Simulation summary

Crystal  Symmetry  System  Theory  Remark  Result  measured
Zn₈S₃Se₃Te₂  #156  neutral Se-on-Te antisite defect (Se_Te) (site 1 of 2), supercell of 48 atoms  DFT (r2SCAN)  -  average displacement of first-nearest-neighbor atoms away from the defect site -0.136 angstrom; maximum atomic displacement in the host lattice 0.139 angstrom  -
CdGa₄Bi₄S (cadmium gallium bismuth sulfide)  #8  substitutional Hg on the Ga site (Hg_Ga) (site 4 of 4), 1 of 12 replaced  hybrid DFT (HSE06)  -  calculated HOMO-LUMO energy gap ΔEHL 0.000 eV  -
Bi₂Se₂ClI  #156  substitutional Ti on the Bi site (Ti_Bi) (6-fold site), 1 of 8 replaced  r2SCAN+D3(BJ)  -  cell length a 4.128 angstrom; unit-cell parameter c 12.80 angstrom; average nearest-neighbor distance at the 6-coordinate dopant site 2.577 angstrom; change in average atomic volume -2.329 %  -
RbMgCrBr₆ (rubidium magnesium chromium bromide)  -  (112̄0)-cut slab, ≈10-Å-thick layer  DFT-PBEsol  -  IP 6.17 eV  -
Ir-Co-Pt compound Ir₂Co₄Pt  #44  (100) facet, 5.2 Å thick film  DFT-PBEsol  -  calculated electronic band gap 0.00 eV  -
YNbO₄ (yttrium niobium oxide)  #13  (010) facet, 10.8 Å thick film  DFT (LDA)  -  calculated minimum direct energy gap 3.228 eV  bulk YNbO4 (C2/c): band gap = 4.1 eV
Co₃Ga₃Ge (cobalt gallium germanide)  #166  neutral Ga-on-Co antisite defect (Ga_Co), supercell of 28 atoms  hybrid DFT (HSE06)  -  density of states within about 0.4 eV of the Fermi energy 0.243 states/eV per atom; spin polarization near the Fermi level 1.45 %; net μ_spin per cell 9.342 μB; highest spin moment of any atom 1.093 μB  -
WRh3  Pmmn  -  HLE17  -  density of states within about 0.2 eV of the Fermi energy 0.901 states/eV per atom  -
Ag₃NO₃Se  #161  substitutional Au on the Ag site (Au_Ag), 1 of 12 replaced  hybrid DFT (HSE06)  -  substitutional energy 0.39 eV  -
Sc-Ru-Au compound Sc₅Ru₄Au  #123  (110) facet, 4.5 Å thick film  DFT (r2SCAN)  -  surface formation energy 1.81 J m-2  -
Ni-In-Bi compound Ni₂InBi  #187  substitutional Sb on the Bi site (Sb_Bi) (site 1 of 2), 1 of 9 replaced  DFT-PBEsol  -  density of states within about 0.4 eV of the Fermi energy 0.630 states/eV per atom  -
Mg-Hf-Zr-Ag compound MgHfZrAg  -  (110)-cut slab, thickness of about 9 Å, with substitution of the outermost Ag by Zn  hybrid DFT (HSE06)  -  WF 3.76 eV  -
Ba₃MgY₃Se₈ (barium magnesium yttrium selenide)  #166  neutral Mg-on-Se antisite defect (Mg_Se) (6-fold site), supercell of 30 atoms  HSE12s  -  density of states within about 0.4 eV of the Fermi energy 0.296 states/eV per atom  -
NiSi (nickel silicide)  #59  substitutional Mn on the Si site (Mn_Si), 1 of 16 replaced  MACE-MPA-0 (machine-learned potential)  doubtful: it relaxed to a cell whose proportions differ from the given one's by over 8%  substitutional energy 0.94 eV  -
Ba-Au-Zn-Ga compound Ba₂Au₄ZnGa₃  #21  substitutional Pb on the Ga site (Pb_Ga) (4-fold site), 1 of 9 replaced  vdW-DF-cx  -  density of states within about 0.4 eV of the Fermi energy 0.496 states/eV per atom  -
CsLuTe2  P63/mmc  -  DFT-PBEsol  -  softest optical mode frequency at q = 0 (negative if unstable) 26.09 1/cm  -
CdInPS  #160  -  RS-DDH  -  calculated widest band gap in the vicinity of the Fermi level 1.450 eV; calculated HOMO-LUMO energy gap ΔEHL 1.450 eV  -
InGa₅Al₂As₈ (indium gallium aluminum arsenide)  #5  -  hybrid DFT (HSE06)  -  formation energy -0.48 eV per atom  -
ordered In₀.₅Ga₀.₅S  #8  two-dimensional crystal, number of layers: 1  rev-vdW-DF2  doubtful  electron affinity 3.87 eV  -
Y-Fe compound Y₅Fe₂  #15  -  MACE-MPA-0 (machine-learned potential)  -  average volume per atom 25.2 A^3/atom  -
Co2AgNi6Cu6  Fmm2  -  DFT (r2SCAN)  -  formation energy 0.10 eV per atom  -
Y-Rh-Sn compound Y₃Rh₂Sn  -  (101)-cut slab, about 10 Å thick, orientation given in the ordered crystal's axes, with iridium in place of the outermost rhodium  HSEsol  -  calculated electronic band gap 0.00 eV  -
Nb₃SnS₆ (niobium tin sulfide)  #182  neutral Nb self-interstitial (Nbᵢ), supercell of 40 atoms  DFT (r2SCAN)  -  maximum atomic displacement in the host lattice 0.228 angstrom  -
Mg-Pd-Au compound Mg₄Pd₃Au  #166  (112̄0) facet, 9.0 Å thick film  DFT (r2SCAN)  -  calculated electronic band gap 0.00 eV  -
Y2PtNi3Si4  P-4m2  Pb substituting for Si (site 1 of 3), 1 in 16  hybrid DFT (HSE06)  -  density of states within about 0.4 eV of the Fermi energy 0.355 states/eV per atom  -
Nb₃Te₂ (niobium telluride)  #139  substitutional I on the Te site (I_Te), 1 of 10 replaced  r2SCAN+D3(BJ)  -  density of states within about 0.4 eV of the Fermi energy 0.523 states/eV per atom  -
TaPt2Si3  Pmc21  (110) surface, 10.0 Å film  r2SCAN+SOC  doubtful: it includes the strain energy of another functional's geometry  surface formation energy 1.92 J m-2  -
MgZn2S3  Imm2  (010) surface, 17.4 Å film  DFT (LDA)  -  calculated minimum direct energy gap 2.361 eV  -
Li₄ZrTiO₆ (lithium zirconium titanium oxide)  #5  -  vdW-DF-cx  -  calculated electronic band gap 2.93 eV  -
Mg₂Zn₄Se₅Te  #8  -  r2SCANh  -  calculated electronic band gap 2.18 eV  -
Mg-Ir-Ag compound Mg₃Ir₂Ag  #123  (110) facet, 9.0 Å thick film  MS-PBEl  -  density of states within about 0.2 eV of the Fermi energy 0.498 states/eV per atom  -
Hf-Al compound HfAl  -  (110)-cut slab, ≈12-Å-thick layer  r2SCAN+rVV10  -  density of states within about 0.2 eV of the Fermi energy 0.839 states/eV per atom  -